Simulation summary

crystal & space group & system & method & remark & result \\
\hline
SiH3OH* → SiH3* + OH* on W(110) & - & - & harmonic transition-state theory on r²SCAN+rVV10//rev-vdW-DF2 & the same calculation in rev-vdW-DF2 missed its lab check on barriers; it probably has a faster way to split & base-10 logarithm of the forward reaction rate constant in s⁻¹ at 200 °C 5.6; base-10 logarithm of the forward reaction rate constant in s⁻¹ at 300 °C 6.8; base-10 logarithm of the forward reaction rate constant in s⁻¹ at 400 °C 7.6; log10(k_rev/s⁻¹) at 300 °C, per site at unit coverages 5.7; log₁₀ of the surface reaction probability per collision from the gas phase at 300 °C 0.0 \\
dissociation of adsorbed MoO2N into adsorbed MoO2 and N on Mo/N-terminated β-Mo2N(001) & - & - & harmonic transition-state theory on RPBE//rev-vdW-DF2 & - & base-10 logarithm of the forward reaction rate constant in s⁻¹ at 200 °C 3.2; base-10 logarithm of the forward reaction rate constant in s⁻¹ at 300 °C 5.0; base-10 logarithm of the forward reaction rate constant in s⁻¹ at 400 °C 6.2; log10(k_rev/s⁻¹) at 300 °C, per site at unit coverages 1.2 \\
clean Ge(001)-2×1 & - & reaction Si (second layer) + Ge (top layer) → Si (top layer) + Ge (second layer) (direct exchange between the top two layers; the two bonded atoms swap places directly, with no adatom or vacancy to help), 2.56 nm² cell & transition-state theory on HSE06-D3(BJ)//r²SCAN+rVV10 & not checked against measurements & log10 of the rate coefficient for crossing the barrier, in s⁻¹, at 300 °C -2.6; log10 of the rate coefficient for crossing the barrier, in s⁻¹, at 400 °C -0.2; log10 of the rate coefficient for crossing the barrier, in s⁻¹, at 500 °C 1.6 \\
w-Al0.75Sc0.25N with 6.25% O on the anion sublattice and 2.08% compensating vacancies on the cation sublattice & - & (0001) film, biaxial strain ε = -3%, one quasi-random cation arrangement in an Al35Sc12N45O3 cell & PBEsol & not checked against measurements & lattice parameter a 3.131 Å; lattice constant c 5.138 Å \\
clean ruthenium (0001) surface & - & ordered monolayer of the amine C6H7N (R-NH2 → RNH2*, R = phenyl) & optB88-vdW on rev-vdW-DF2 geometries & not checked against measurements; a small difference, which magnifies errors; at one density or more, not every molecule is bonded to the surface & ΔE_rxn per additional molecule for a coverage change from 3.97 to 4.54 nm⁻² (exothermic if negative) 0.0 eV \\
amorphous Si3N4 with NH2 and NH surface densities of 4.3 and 4.3 nm⁻² & - & etch step (*N)3Si(NH2) + HF(g) + NH3(g) → (*N)2SiF(NH2) + *NH + NH3(g) (HF breaking the Si-N back bond, with NH3 as the proton's relay), Si center with Si-N distances of 1.72, 1.75, 1.77 and 1.77 Å before reaction, 1.77 Å bond cleaved, 1.16 nm² simulation cell & HSE06-D3(BJ)//r²SCAN+rVV10 & its edge-sharing tetrahedra may be unusually reactive; one patch of a glass that a learned potential made; one site of one small amorphous model; the surface is metastable, as it has a lower form & calculated gap between the highest occupied and lowest unoccupied levels of the thin slab, surface states included, after the step and loss of any gaseous product 4.52 eV; vacuum-referenced energy of the slab's highest occupied state after reaction and desorption of any volatile product -5.33 eV; position of the slab's lowest empty electronic level after the step and loss of any gaseous product (vacuum level set to zero) -0.81 eV \\
methyl-terminated OSG (SiCOH) with Me/Si ≈ 0.67 (Si27C18O45H54 cell) & - & one HF molecule, site of lowest insertion energy in one supercell, nearest atom of the unperturbed glass 2.12 Å from its center, tightest contact H–O 1.59 Å & r²SCAN on r²SCAN+rVV10 geometries & not checked against measurements; the glass is a bond-switching model & energy of solution from the gas phase (negative if energetically favourable) -0.41 eV \\
rutile SnO2 & P4_2/mnm & Fe at the Sn position, 1 × 10^20 defects per cm^3, each with charge +1 and 3 unpaired electrons, no phonon scattering by free carriers & PBEsol (partly with r²SCAN force constants) + T-matrix and Boltzmann transport & the same calculation in r2SCAN missed its lab check on dopants that give free carriers; the defect's scattering is probably a little low; leaves out scattering by the defect's spin or reorientation; the change in the bonds probably reaches beyond the atoms calculated; sensitive to a small gap between the defect's levels & κ_L (⊥ c, 300 K) 26.9 W/m·K; lattice contribution to the thermal conductivity in the c direction at 300 K 38.0 W/m·K \\
gaseous PH2(iPr)⁺ & - & doublet, cation of: isopropylphosphine & ωB97X-D3(BJ) & - & net Hirshfeld charge on the P atom 0.51 e; Hirshfeld atomic charge of each terminal H bound to the P centre 0.09 e; total Hirshfeld charge of the CH(CH₃)₂ moiety 0.32 e; Hirshfeld spin population ρ_spin(P) 0.79; integrated spin density per monoatomic H ligand of the central P (Hirshfeld partitioning) 0.04; Hirshfeld spin population on the isopropyl ligand 0.14 \\
the aqueous conversion of [Ru(OH)4(H2O)2] (octahedral, triplet) to [Ru(OH)4(H2O)2] (octahedral, singlet) & - & - & ωB97M-V/SMD//B3LYP-D4 with no outer waters & not checked against measurements & standard Gibbs energy change (ΔG°, 25 °C) 23.1 kJ/mol \\
the gas-phase ion-pair formation e⁻ + WCl4(OH) → WCl4⁺ + OH⁻ + e⁻ & - & - & r²SCAN-D4//ωB97X-D3(BJ) & not checked against measurements & thermodynamic threshold energy at 0 K 9.95 eV \\
gas-phase reaction SiCl2(CH3)2 → SiClCH3 + CH3Cl & - & - & RPBE//PBE0-D3(BJ) & not checked against measurements & enthalpy change for the reaction at 298 K 321.6 kJ/mol \\